First-principles data

Task: estimate the DD-RSH-CAM result for cadmium-site rhenium (Re_Cd) in wurtzite cadmium sulfide (P6_3mc).
Answer: ZPL of the conduction-band-to-defect transition (initial charge state +2) 1.56 eV, relaxation energy for electron capture in charge state +2 0.32 eV, average phonon energy for electron capture in charge state +2 36 meV, lower bound on the Huang–Rhys factor S for electron capture in charge state +2 9.0, classical nonradiative multiphonon (NMP) barrier for electron capture in charge state +2 1.21 eV and emission peak energy for radiative electron capture in charge state +2 1.24 eV

Q: What does hybrid DFT (HSE06) give for interstitial palladium (Pd_i) in monoclinic ordered Ga0.125Al0.875N (Cm) (chemically ordered alloy) (remark: a lower state may be missing; not converged with the cell's size; this method missed its lab check on levels)?
A: The ZPL of the conduction-band-to-defect transition (initial charge state +1) is 3.38 eV, the relaxation energy for electron capture in charge state +1 is 0.72 eV, the emission peak energy for radiative electron capture in charge state +1 is 2.66 eV and the emission FWHM at 300 K for electron capture in charge state +1 is 0.58 eV.

Task: estimate the r2SCAN+rVV10 with HSE06 band edges result for interstitial nickel (Ni_i) in orthorhombic antimony trisulfide (remark: a lower state may be missing).
Answer: ZPL energy for hole capture by the 0 charge state 0.94 eV, reorganization energy for hole capture by the q = 0 defect 0.25 eV, mean phonon energy ħω for hole capture at q = 0 24 meV, lower bound to the Huang-Rhys S factor for hole capture at a centre in charge state 0 10.6, classical activation energy for non-radiative capture of a hole by the defect with charge 0 0.46 eV and photoluminescence linewidth at 300 K for recombination of a valence-band hole with the defect in charge state 0 0.28 eV

Q: What does r2SCAN with HSE06 band edges give for indium-site barium (Ba_In) in cubic ordered In0.25Al0.75P (P-43m) (chemically ordered alloy) (remark: this method missed its lab check on levels)?
A: The ZPL of the conduction-band-to-defect transition (initial charge state 0) is 1.28 eV, the relaxation energy for electron capture in charge state 0 is 0.33 eV, the average phonon energy for electron capture in charge state 0 is 24 meV, the classical nonradiative multiphonon (NMP) barrier for electron capture in charge state 0 is 0.69 eV and the emission FWHM at 300 K for electron capture in charge state 0 is 0.32 eV.

Q: What does hybrid DFT (HSE06) give for Sb on Al's site in luzonite Ga3AlAs4 (P-43m) (an ordered alloy)?
A: The ZPL energy for hole capture by the +1 charge state is 0.92 eV, the reorganization energy for hole capture by the q = +1 defect is 0.20 eV, the mean phonon energy ħω for hole capture at q = +1 is 24 meV, the lower bound to the Huang-Rhys S factor for hole capture at a centre in charge state +1 is 8.5, the classical activation energy for non-radiative capture of a hole by the defect with charge +1 is 0.63 eV and the peak emission energy E_em for hole capture at charge +1 (if radiative) is 0.72 eV.

Task: estimate the hybrid DFT (HSE06) result for aluminum-site palladium (Pd_Al) in cubic aluminum antimonide.
Answer: ZPL energy for hole capture by the -2 charge state 1.09 eV, reorganization energy for hole capture by the q = -2 defect 0.12 eV, mean phonon energy ħω for hole capture at q = -2 27 meV, lower bound to the Huang-Rhys S factor for hole capture at a centre in charge state -2 4.6, classical activation energy for non-radiative capture of a hole by the defect with charge -2 1.89 eV and peak emission energy E_em for hole capture at charge -2 (if radiative) 0.97 eV

Q: What does DD-RSH-CAM give for carbon-site gallium (Ga_C) in orthorhombic silicon carbodiimide nitride (Aea2) (remark: this method missed its lab check on levels)?
A: The ZPL of the conduction-band-to-defect transition (initial charge state 0) is 4.73 eV, the relaxation energy for electron capture in charge state 0 is 0.93 eV, the average phonon energy for electron capture in charge state 0 is 88 meV, the lower bound on the Huang–Rhys factor S for electron capture in charge state 0 is 10.5, the classical nonradiative multiphonon (NMP) barrier for electron capture in charge state 0 is 3.90 eV and the emission peak energy for radiative electron capture in charge state 0 is 3.80 eV.

Task: estimate the hybrid DFT (HSE06) result for interstitial lithium (Li_i) in monoclinic Al7BN8 (Cm) (chemically ordered alloy) (remark: a lower state may be missing; the carriers may be the host's own; this method missed its lab check on levels).
Answer: ZPL energy for hole capture by the 0 charge state 3.88 eV, reorganization energy for hole capture by the q = 0 defect 1.34 eV, mean phonon energy ħω for hole capture at q = 0 88 meV, classical activation energy for non-radiative capture of a hole by the defect with charge 0 1.19 eV, peak emission energy E_em for hole capture at charge 0 (if radiative) 2.53 eV and photoluminescence linewidth at 300 K for recombination of a valence-band hole with the defect in charge state 0 0.84 eV

Task: estimate the hybrid DFT (HSE06) result for zinc-site indium (In_Zn) in zinc-blende ZnS (F-43m) (remark: a lower state may be missing; a charge may not be stable; this method missed its lab check on levels).
Answer: ZPL energy for hole capture by the 0 charge state 3.20 eV, reorganization energy for hole capture by the q = 0 defect 0.67 eV, mean phonon energy ħω for hole capture at q = 0 35 meV, lower bound to the Huang-Rhys S factor for hole capture at a centre in charge state 0 19.1, classical activation energy for non-radiative capture of a hole by the defect with charge 0 2.41 eV and peak emission energy E_em for hole capture at charge 0 (if radiative) 2.53 eV

Q: What does r2SCAN with HSE06 band edges give for magnesium-site gold (Au_Mg) in normal spinel magnesium aluminate (remark: this method missed its lab check on levels)?
A: The ZPL of the conduction-band-to-defect transition (initial charge state 0) is 3.73 eV, the relaxation energy for electron capture in charge state 0 is 1.00 eV, the average phonon energy for electron capture in charge state 0 is 82 meV, the classical nonradiative multiphonon (NMP) barrier for electron capture in charge state 0 is 1.85 eV and the emission FWHM at 300 K for electron capture in charge state 0 is 0.71 eV.

Task: estimate the hybrid DFT (HSE06) result for magnesium-site germanium (Ge_Mg) in cubic ordered Mg0.75Cd0.25Te (P-43m) (chemically ordered alloy).
Answer: ZPL of the conduction-band-to-defect transition (initial charge state +1) 1.66 eV, relaxation energy for electron capture in charge state +1 0.35 eV, average phonon energy for electron capture in charge state +1 20 meV, lower bound on the Huang–Rhys factor S for electron capture in charge state +1 18.0, classical nonradiative multiphonon (NMP) barrier for electron capture in charge state +1 1.20 eV and emission peak energy for radiative electron capture in charge state +1 1.30 eV

Task: estimate the hybrid DFT (HSE06) result for Ni on Dy's site in Dy2O3 (Ia-3) (on the 8a site with 6 O neighbours at a mean 2.28 Å) (remark: this method missed its lab check on levels).
Answer: ZPL of the conduction-band-to-defect transition (initial charge state 0) 4.03 eV, relaxation energy for electron capture in charge state 0 1.43 eV, average phonon energy for electron capture in charge state 0 62 meV, lower bound on the Huang–Rhys factor S for electron capture in charge state 0 23.1, classical nonradiative multiphonon (NMP) barrier for electron capture in charge state 0 1.19 eV and emission peak energy for radiative electron capture in charge state 0 2.60 eV

Q: What does r2SCAN with HSE06 band edges give for interstitial gold (Au_i) in alpha-aluminum fluoride (remark: a lower state may be missing; a charge may not be stable)?
A: The ZPL energy for hole capture by the 0 charge state is 7.17 eV, the reorganization energy for hole capture by the q = 0 defect is 1.61 eV, the mean phonon energy ħω for hole capture at q = 0 is 62 meV, the lower bound to the Huang-Rhys S factor for hole capture at a centre in charge state 0 is 26.1, the classical activation energy for non-radiative capture of a hole by the defect with charge 0 is 4.78 eV and the photoluminescence linewidth at 300 K for recombination of a valence-band hole with the defect in charge state 0 is 0.82 eV.

Task: estimate the r2SCAN with HSE06 band edges result for interstitial silver (Ag_i) in FeSi-type ruthenium monosilicide (P2_13) (remark: an unsure finite-size correction; a lower state may be missing; this method missed its lab check on levels).
Answer: ZPL energy for hole capture by the -1 charge state 0.50 eV

Q: What does r2SCAN with HSE06 band edges give for interstitial palladium (Pd_i) in zircon (ZrSiO4) (remark: a lower state may be missing)?
A: The ZPL energy for hole capture by the 0 charge state is 3.41 eV, the reorganization energy for hole capture by the q = 0 defect is 1.12 eV, the mean phonon energy ħω for hole capture at q = 0 is 64 meV, the lower bound to the Huang-Rhys S factor for hole capture at a centre in charge state 0 is 17.6, the classical activation energy for non-radiative capture of a hole by the defect with charge 0 is 1.17 eV and the photoluminescence linewidth at 300 K for recombination of a valence-band hole with the defect in charge state 0 is 0.68 eV.

Task: estimate the r2SCAN+rVV10 with HSE06 band edges result for zinc-site titanium (Ti_Zn) in tetragonal ordered Mg0.5Zn0.5Se (P-4m2) (chemically ordered alloy) (remark: this method missed its lab check on levels).
Answer: ZPL energy for hole capture by the 0 charge state 1.86 eV, reorganization energy for hole capture by the q = 0 defect 0.41 eV, mean phonon energy ħω for hole capture at q = 0 27 meV, lower bound to the Huang-Rhys S factor for hole capture at a centre in charge state 0 14.9, classical activation energy for non-radiative capture of a hole by the defect with charge 0 1.30 eV and photoluminescence linewidth at 300 K for recombination of a valence-band hole with the defect in charge state 0 0.36 eV

Q: What does r2SCAN with HSE06 band edges give for aluminum-site chromium (Cr_Al) in cubic ordered Ga0.875Al0.125As (F-43m) (chemically ordered alloy) (remark: this method missed its lab check on levels)?
A: The ZPL energy for hole capture by the -1 charge state is 0.88 eV, the reorganization energy for hole capture by the q = -1 defect is 0.10 eV and the photoluminescence linewidth at 300 K for recombination of a valence-band hole with the defect in charge state -1 is 0.17 eV.

Q: What does r2SCAN with HSE06 band edges give for zinc-site phosphorus (P_Zn) in orthorhombic ordered Mg0.5Zn0.5O (Pmc2_1) (chemically ordered alloy) (remark: an unsure finite-size correction)?
A: The ZPL energy for hole capture by the +1 charge state is 3.01 eV, the reorganization energy for hole capture by the q = +1 defect is 2.24 eV, the mean phonon energy ħω for hole capture at q = +1 is 30 meV, the lower bound to the Huang-Rhys S factor for hole capture at a centre in charge state +1 is 74.2 and the classical activation energy for non-radiative capture of a hole by the defect with charge +1 is 0.07 eV.

Q: What does r2SCAN with HSE06 band edges + a polaron self-interaction correction give for zinc-site beryllium (Be_Zn) in ordered inverse spinel zinc orthostannate (P4_122) (substitutional site 4a, coordination number 6 with O ligands, mean bond length at the site 2.13 Å)?
A: The ZPL of the conduction-band-to-defect transition (initial charge state +1) is 2.62 eV, the relaxation energy for electron capture in charge state +1 is 0.86 eV, the average phonon energy for electron capture in charge state +1 is 54 meV, the lower bound on the Huang–Rhys factor S for electron capture in charge state +1 is 15.9, the classical nonradiative multiphonon (NMP) barrier for electron capture in charge state +1 is 0.91 eV and the emission FWHM at 300 K for electron capture in charge state +1 is 0.57 eV.

Task: estimate the r2SCAN with HSE06 band edges result for interstitial oxygen (O_i) in cubic ordered Mg0.25Zn0.75Se (P-43m) (chemically ordered alloy) (remark: a lower state may be missing).
Answer: ZPL of the conduction-band-to-defect transition (initial charge state +1) 2.46 eV, relaxation energy for electron capture in charge state +1 0.42 eV, average phonon energy for electron capture in charge state +1 36 meV, lower bound on the Huang–Rhys factor S for electron capture in charge state +1 11.6, classical nonradiative multiphonon (NMP) barrier for electron capture in charge state +1 2.47 eV and emission FWHM at 300 K for electron capture in charge state +1 0.37 eV

Q: What does r2SCAN with HSE06 band edges give for zinc-site nickel (Ni_Zn) in cubic ordered Mg0.125Zn0.875Se (F-43m) (ordered alloy, 24g site, 4 Se neighbours at a mean 2.46 Å) (remark: this method missed its lab check on levels)?
A: The ZPL energy for hole capture by the -1 charge state is 1.90 eV, the reorganization energy for hole capture by the q = -1 defect is 0.19 eV, the mean phonon energy ħω for hole capture at q = -1 is 24 meV, the lower bound to the Huang-Rhys S factor for hole capture at a centre in charge state -1 is 7.9, the classical activation energy for non-radiative capture of a hole by the defect with charge -1 is 3.93 eV and the photoluminescence linewidth at 300 K for recombination of a valence-band hole with the defect in charge state -1 is 0.24 eV.

Task: estimate the r2SCAN with HSE06 band edges result for titanium-site silver (Ag_Ti) in rhombohedral ordered PbZr0.5Ti0.5O3 (R3m) (remark: a charge may not be stable).
Answer: ZPL of the conduction-band-to-defect transition (initial charge state -2) 2.26 eV, relaxation energy for electron capture in charge state -2 1.12 eV, average phonon energy for electron capture in charge state -2 46 meV, classical nonradiative multiphonon (NMP) barrier for electron capture in charge state -2 0.29 eV and emission FWHM at 300 K for electron capture in charge state -2 0.64 eV

Q: What does r2SCAN with HSE06 band edges give for Cr on In's site in InAl3As4 (P-43m) (an ordered alloy) (remark: this method missed its lab check on levels)?
A: The ZPL energy for hole capture by the -1 charge state is 1.21 eV, the reorganization energy for hole capture by the q = -1 defect is 0.16 eV, the mean phonon energy ħω for hole capture at q = -1 is 29 meV, the lower bound to the Huang-Rhys S factor for hole capture at a centre in charge state -1 is 5.5, the classical activation energy for non-radiative capture of a hole by the defect with charge -1 is 1.76 eV and the photoluminescence linewidth at 300 K for recombination of a valence-band hole with the defect in charge state -1 is 0.22 eV.

Q: What does hybrid DFT (HSE06) give for lanthanum-site bismuth (Bi_La) in rhombohedral lanthanum aluminate (R-3c) (remark: a less sure level; a charge may not be stable)?
A: The ZPL energy for hole capture by the -1 charge state is 4.96 eV, the reorganization energy for hole capture by the q = -1 defect is 1.16 eV, the mean phonon energy ħω for hole capture at q = -1 is 60 meV, the classical activation energy for non-radiative capture of a hole by the defect with charge -1 is 3.09 eV, the peak emission energy E_em for hole capture at charge -1 (if radiative) is 3.79 eV and the photoluminescence linewidth at 300 K for recombination of a valence-band hole with the defect in charge state -1 is 0.69 eV.

Q: What does r2SCAN with HSE06 band edges give for lead-site gold (Au_Pb) in orthorhombic perovskite lead zirconate (Pbam) (4h Wyckoff site, 8 O neighbours, mean distance 2.73 Å) (remark: this method missed its lab check on levels)?
A: The ZPL energy for hole capture by the -3 charge state is 2.18 eV, the reorganization energy for hole capture by the q = -3 defect is 0.92 eV, the mean phonon energy ħω for hole capture at q = -3 is 40 meV, the classical activation energy for non-radiative capture of a hole by the defect with charge -3 is 0.43 eV and the photoluminescence linewidth at 300 K for recombination of a valence-band hole with the defect in charge state -3 is 0.56 eV.

Q: What does hybrid DFT (HSE06) give for gallium-site cerium (Ce_Ga) in alpha-gallium oxide (R-3c) (remark: not checked against measurements)?
A: The ZPL energy for hole capture by the 0 charge state is 3.44 eV, the reorganization energy for hole capture by the q = 0 defect is 1.03 eV, the mean phonon energy ħω for hole capture at q = 0 is 75 meV, the lower bound to the Huang-Rhys S factor for hole capture at a centre in charge state 0 is 13.7, the classical activation energy for non-radiative capture of a hole by the defect with charge 0 is 1.43 eV and the peak emission energy E_em for hole capture at charge 0 (if radiative) is 2.42 eV.

Task: estimate the DD-RSH-CAM result for Ag on Hf's site in HfO2 (P42/nmc).
Answer: ZPL of the conduction-band-to-defect transition (initial charge state -2) 4.58 eV, relaxation energy for electron capture in charge state -2 1.54 eV, average phonon energy for electron capture in charge state -2 57 meV, lower bound on the Huang–Rhys factor S for electron capture in charge state -2 26.9, classical nonradiative multiphonon (NMP) barrier for electron capture in charge state -2 1.50 eV and emission peak energy for radiative electron capture in charge state -2 3.04 eV

Q: What does hybrid DFT (HSE06) give for scandium-site silver (Ag_Sc) in cubic scandium oxide (substitutional site 8a, coordination number 6 with O ligands, mean bond length at the site 2.12 Å)?
A: The ZPL of the conduction-band-to-defect transition (initial charge state -1) is 3.09 eV, the relaxation energy for electron capture in charge state -1 is 1.26 eV, the average phonon energy for electron capture in charge state -1 is 63 meV, the lower bound on the Huang–Rhys factor S for electron capture in charge state -1 is 20.1, the classical nonradiative multiphonon (NMP) barrier for electron capture in charge state -1 is 0.66 eV and the emission peak energy for radiative electron capture in charge state -1 is 1.83 eV.

Task: estimate the r2SCAN with HSE06 band edges result for interstitial argon (Ar_i) in cubic boron arsenide (remark: the carriers may be the host's own; a lower state may be missing; not converged with the cell's size).
Answer: ZPL of the conduction-band-to-defect transition (initial charge state +1) 1.11 eV

Task: estimate the r2SCAN with HSE06 band edges result for tantalum-site copper (Cu_Ta) in ferroelectric lithium tantalate (remark: this method missed its lab check on levels).
Answer: ZPL energy for hole capture by the -3 charge state 2.74 eV, reorganization energy for hole capture by the q = -3 defect 0.82 eV, mean phonon energy ħω for hole capture at q = -3 76 meV, lower bound to the Huang-Rhys S factor for hole capture at a centre in charge state -3 10.8, classical activation energy for non-radiative capture of a hole by the defect with charge -3 1.12 eV and photoluminescence linewidth at 300 K for recombination of a valence-band hole with the defect in charge state -3 0.62 eV

Q: What does hybrid DFT (HSE06) give for interstitial iron (Fe_i) in rhombohedral indium monoselenide (remark: a lower state may be missing; this method missed its lab check on levels)?
A: The ZPL energy for hole capture by the +1 charge state is 0.68 eV, the reorganization energy for hole capture by the q = +1 defect is 0.14 eV, the peak emission energy E_em for hole capture at charge +1 (if radiative) is 0.54 eV and the photoluminescence linewidth at 300 K for recombination of a valence-band hole with the defect in charge state +1 is 0.20 eV.

Q: What does DD-RSH-CAM give for indium-site potassium (K_In) in tetragonal ordered In0.5Al0.5P (P-4m2)?
A: The ZPL energy for hole capture by the -2 charge state is 1.30 eV, the reorganization energy for hole capture by the q = -2 defect is 0.33 eV, the mean phonon energy ħω for hole capture at q = -2 is 25 meV, the lower bound to the Huang-Rhys S factor for hole capture at a centre in charge state -2 is 13.1, the classical activation energy for non-radiative capture of a hole by the defect with charge -2 is 0.71 eV and the peak emission energy E_em for hole capture at charge -2 (if radiative) is 0.97 eV.